crystal, case, theory, remark, change in specific resistance relative to the clean grain boundary [fΩ m²], RA [fΩ m²], R̄ [%], Landauer conductance per unit area [×10¹⁵ S/m²]
"Sn at a symmetric tilt GB (Σ11, GB plane (113), rotation axis [1-10]) in Mo (bcc)", "substituted for Mo, areal solute concentration 3.04 atoms/nm²", LAK + Landauer transport, the same calculation in r2SCAN missed its lab check on pure metals' clean boundaries; may not be converged, 0.161, 1.07, 55.7, 0.5204
(211) twin boundary in θ-CuAl2 with W at the Cu site, with 1.36 solute atoms per square nanometre, PBEsol + Landauer transport, the same calculation in r2SCAN missed its lab check on pure metals' clean boundaries; may include another fault beside the boundary; may not be converged, 0.138, 1.00, 49.8, 0.4958